r²SCAN on HSE06 geometries gives the Nb_Hf–Si_Hf complex in m-HfO2 (charge -2, spin 1/2, about C1 symmetry, nucleus: Nb with 7 O at 2.09 to 2.30 Å, part of the defect and with the most spin) (remark: transition-metal guests' couplings missed their lab check; may be spin-contaminated; the orbital term is left out, and may be large; in a test radical the isotropic part was over 25% off the all-electron value) a dipolar ⁹³Nb hyperfine coupling T (A∥ = A_iso + 2T) of 50.5 MHz.

r²SCAN with a full core hole gives an O atom (neighbours Zn at 1.95 Å (which has 4 O), Zn at 1.96 Å (4 O), Zn at 1.98 Å (4 O), Zn at 2.04 Å (4 O)) in amorphous In-Zn-O with In:Zn = 1:5 (sample 1, generated by quenching, no defect introduced, smeared by 1 eV, energy axis anchored to the peak position measured for ZnO) (remark: not checked against measurements; a learned potential made the glass) an O K-edge XAS peak cross-section (1st of 2 peaks) of 1.26 Mb and an absolute height of the 2nd of 2 peaks in the oxygen K-edge absorption spectrum of 0.43 Mb.

r²SCAN molecular dynamics predicts that the recoil ejection of In from the surface of bare In0.5Ga0.5As(110) (kick 25° from the outward normal at a random open azimuth to the In atom, which has 3 In-As bonds to the surface and lies 0.71 Å below the highest atom, 1.46 nm² cell at 0 K, one trajectory after a recoil of 6.46 eV) has a maximum restoring force on the In atom of 2.15 eV/Å, an outward z-displacement of In at max. force of 1.04 Å, an ejection angle from the surface normal as the In clears the surface of 44 °, an E_kin,∥(In) on clearing the surface of 0.74 eV, a lattice kinetic energy as the departing In atom clears the slab of 0.69 eV and a max. displacement in the slab as the In gets clear of 1.05 Å.

rev-vdW-DF2//r²SCAN+rVV10 predicts that the ligand transfer F* + SiCl(CH3)3 → Cl* + SiF(CH3)3, which hands Cl to a top Sc atom (originally bonded to 5 F) on ScF3(100) at its fivefold site (1.62 nm² cell) (remark: not checked against measurements) has a ΔE of the deepest bound state found vs. the separated reactants of -1.44 eV and a reaction energy from the strongest-bound state located to the separated products of 1.22 eV.

r²SCAN+rVV10 gives a parallel bilayer of CdCl2 midway between AbC AbC and AbC BcA stacking (stacking sequence read from the bottom up, capital letters denote anions) (remark: not checked against measurements) a total energy referenced to the AbC AbC stacking order of 12.12 meV per unit cell and an interlayer separation measured between the facing planes of atoms of 3.104 Å.

r²SCAN molecular dynamics gives a recoiling Al atom in AlN in P63mc (wurtzite structure, bonded to 4 N, 192-atom cell at 0 K, kicked about 3° off [0001], 3° from pointing at a bonded neighbour, on a line that passes 0.1 Å from the N atom 1.9 Å ahead, one trajectory after a recoil of 106 eV) a PKA displacement at t = 405.05 fs of 3.45 Å and a PKA displacement at t = 608.88 fs of 2.92 Å.

HISS gives interstitial Cu near the interface of amorphous HfO2 on amorphous In3GaZn2O8 (0.5 Å into the amorphous In3GaZn2O8 from interface 2, bonded to 4 O + 1 Zn at charge +3, bonded to 2 O + 1 Zn at charge +1, Fermi level at the VBM of amorphous In3GaZn2O8, against fcc Cu) (remark: one site in one model; includes a wider rearrangement of the stack; not converged with the cell's size; a hybrid's energy for a metal is a doubtful reference; not checked against measurements) a formation energy, charge state +3 of -5.33 eV.

optB86b-vdW on r²SCAN geometries predicts that the In_B defect in hexagonal ZrB2 in P6/mmm, hexagonal (remark: not checked against measurements; may not be converged with the cell's size) has an In impurity formation energy, referenced to bulk In and bulk B of 6.64 eV.

optB88-vdW//rev-vdW-DF2 gives the reaction AlCl3* → AlCl2* + Cl* on Al-terminated Al3Ta(110) precovered with 8.6 CH3 per nm² (1.4 nm² cell) (remark: the same calculation in rev-vdW-DF2 missed its lab check on clean surfaces' barriers; the layer has a lower arrangement that the search missed; no saddle was found on the path; it binds differently on the clean surface) a gas-referenced peak energy of the proposed pathway relative to that on the bare surface of 2.91 eV.

a mean-field microkinetic model on r²SCAN+rVV10//rev-vdW-DF2 (worse than guessing on published processes) predicts that thermal ALD of Co on Co(0001) from Co(Me-amd)2, then chd (doses: 10 Pa for 2 s then 100 Pa for 10 s, with 5 s purges, Me-amd: N,N'-dimethylacetamidinate, chd: 1,3-cyclohexadiene) (remark: this model missed its lab check; the model has no sink for the precursor's carbon, so any that stays limits growth; the precursor may be bound too weakly, as this method favours another spin; saturation is unsure, as dense layers rebuild the surface; no growth of Co; that may be false, as this functional puts deposition too far uphill; a gap in growth may be false, as a full layer can jam in the model) has a net number of Co atoms deposited per unit area per cycle at 200 °C of 0.00 atoms/nm².

PBEsol gives a 4-atom Mn cluster on bare TiC(100) (unreacted with the surface) (remark: the same calculation in r2SCAN+rVV10 missed its lab check) a ΔE(upright or heaped − flat-lying) of 1.75 eV.

rev-vdW-DF2 gives the reaction Al(CH3CH(CH2)CH3)Cl2* → Al(CH3CH(CH2)CH3)Cl* + Cl* on Al/Cu-terminated η2-CuAl(001) (axes b < c < a) a breaking Al-Cl bond distance at the TS of 4.62 Å, a rigid-slab imaginary frequency at the first-order saddle point, given as a positive number of 27 cm^-1, a q_ads(TS), net Bader charge of -0.69 e and an E_ZPE(TS) − E_ZPE(IS) of -0.02 eV.

r²SCAN+rVV10 on rescaled PBEsol geometries predicts that a (597)-oriented surface of NiSi2 (fluorite-type, no reconstruction, stepped surface with (111) terraces ending in a full Si-Ni-Si layer, edge termination ranked second in stability by PBEsol at the midpoint of the chemical potential range, minimum coordination number 5 (on Si), 1 extra Si atom per period with respect to the crystal and its terraces) (remark: not checked against measurements) has a surface energy (chemical potentials midway between the pure elements' limits) of 1.5 J m-2.

r²SCAN predicts that an O atom (bonded to 2 In and 2 Zn; 3.05 Å from the defect) at an O vacancy holding one H (charge +1; as H on metal; the missing O was bonded to 1 In and 2 Zn; nearest metals Zn at 1.9 Å, Zn at 2.0 Å, In at 2.1 Å, In at 3.3 Å and Ga at 3.4 Å) in amorphous In-Ga-Zn-O (In:Ga:Zn = 3:1:2) (remark: not checked against measurements; a learned potential made the glass; without the cell's charged background, about 0.2 eV higher per unit of positive charge; with the core hole its sign may differ) has an initial-state O 1s core-level binding energy shift relative to the O average in the defect-free film of 0.10 eV and a defect-induced initial-state shift in the O 1s binding energy of the same atom of 0.13 eV.

r²SCAN gives the substitutional-interstitial Mn-N pair (Mn on the Ir site) in cubic Ir in Fm-3m, cubic (108-atom host supercell) (remark: not checked against measurements; the functionals find different magnetic states; only an order of magnitude, with no vibrational entropy) a log₁₀ Keq for the pairing reaction X + Y ⇌ XY at 100 °C (dilute limit, concentrations normalized per host atom) of 8.1 and a log₁₀ Keq for the pairing reaction X + Y ⇌ XY at 400 °C (dilute limit, concentrations normalized per host atom) of 4.8.

r²SCAN gives S diffusion along the coincidence interface of Cu(111) with Ta-terminated WC-type TaN(0001) (matched at 4:3 surface cells, rotated by 30°, TaN strained by -0.6% and -0.6%) (remark: this method missed its lab check; an idealized interface) a segregation energy, E_seg, with respect to the most stable bulk site in Cu (negative for attraction) of -1.04 eV.